First-principles data

At the LDA level, La3 Mo20 Na3 S46 [P1, no. 1] (compare: mixture) shows a volume V calculated within the local density approximation (LDA) of 18.16 Å3/atom and a formation energy in the local density approximation of -1.130 eV atom⁻¹.